Crystal; Case; Functional; Remark; Segregation energy from its most stable site in bulk Ru (negative if bound) [eV]
interstitial C at the asymmetric 86° grain boundary (8 -9 1 5)/(4 -3 -1 -15) in hcp Ru; site ranked 1 of 84 from the most stable by a learned potential, 0.97 solute atoms per nm²; RPBE; not checked against measurements; -1.43